{"formula": "F-terminated Ge(110) (one F per surface Ge atom)", "case": "etch step (*Ge)(*GeF)2GeF + H2O(g) → (*Ge)(*GeF)2Ge(OH) + HF(g) (H2O replacing F), cell area 1.36 nm²", "xc": "transition-state theory on RPBE//r2SCAN+rVV10", "remark": "r2SCAN+rVV10 missed its lab check on barriers", "decadic logarithm of the barrier-crossing frequency per vacant site in s⁻¹ from the gas at 1 Torr and 25 °C": -8.8, "decadic logarithm of the barrier-crossing frequency per vacant site in s⁻¹ from the gas at 1 Torr and 250 °C": -4.5, "decadic logarithm of the barrier-crossing frequency per vacant site in s⁻¹ from the gas at 1 Torr and 600 °C": -2.2}
{"formula": "α-cristobalite SiO₂(101) surface with 4.9 single silanol groups/nm²", "case": "reaction O-SiI3* + H2O → O-SiI2(OH)* + HI (co-reactant's ligand exchange; following O-H* + SiI4 → O-SiI3* + HI; the grafted Si is bonded to one O of the surface), cell area 1.63 nm²", "xc": "transition-state theory on HSE06-D3(BJ)//r2SCAN+rVV10", "remark": "r2SCAN+rVV10 missed its lab check on barriers", "log10 of the number of barrier crossings per second per free site from the gas at 1 Torr and 100 °C": -1.2, "log10 of the number of barrier crossings per second per free site from the gas at 1 Torr and 200 °C": -0.8, "log10 of the number of barrier crossings per second per free site from the gas at 1 Torr and 300 °C": -0.5, "log10 of the number of barrier crossings per second per free site from the gas at 1 Torr and 400 °C": -0.3, "base-10 log of the elementary-step rate constant, in s⁻¹, from the adsorbed initial state at 100 °C": 0.4, "base-10 log of the elementary-step rate constant, in s⁻¹, from the adsorbed initial state at 200 °C": 2.7}
{"formula": "OH/NH-terminated β-Si₃N₄(0001) (6.0 OH/nm², 6.0 NH/nm²)", "case": "etch step (*N)Si(OH)3 + H2O(g) → *NH + Si(OH)4(g) (H2O breaking the last Si-N back bond; once the site has reacted with 2 H2O), cell area 1.50 nm²", "xc": "transition-state theory on RPBE//r2SCAN+rVV10", "remark": "r2SCAN+rVV10 missed its lab check on barriers; the reference surface relaxed to a lower form; the surface is metastable, as it has a lower form", "decadic logarithm of the barrier-crossing frequency per vacant site in s⁻¹ from the gas at 1 Torr and 25 °C": -27.2, "decadic logarithm of the barrier-crossing frequency per vacant site in s⁻¹ from the gas at 1 Torr and 250 °C": -14.9, "decadic logarithm of the barrier-crossing frequency per vacant site in s⁻¹ from the gas at 1 Torr and 600 °C": -8.2, "log base 10 of the per-second reaction rate constant of the adsorbed species at 25 °C": -18.4}
{"formula": "Si(111), with one H on each top Si atom", "case": "etch step Cl2(g) → Cl (on a further Si) + Cl (on its neighbour Si), with the surface's Si-Si and Si-Si parted, and Si-H formed (the first reaction of Cl2 near the Si-Si back bond of (*Si)3SiH), 1.15 nm² cell", "xc": "transition-state theory on HSE06-D3(BJ)//r2SCAN+rVV10", "remark": "r2SCAN+rVV10 missed its lab check on barriers; another bond may react more easily; its electronic state is in doubt", "common logarithm of the reaction frequency per free site in s⁻¹ at 25 °C, gas supplied at 1 Torr": -8.6, "common logarithm of the reaction frequency per free site in s⁻¹ at 250 °C, gas supplied at 1 Torr": -3.9, "common logarithm of the reaction frequency per free site in s⁻¹ at 600 °C, gas supplied at 1 Torr": -1.2, "log10 of the kinetic constant in s⁻¹ for the adsorbed molecule passing over the barrier at 25 °C": -2.1, "log10 of the kinetic constant in s⁻¹ for the adsorbed molecule passing over the barrier at 250 °C": 4.0}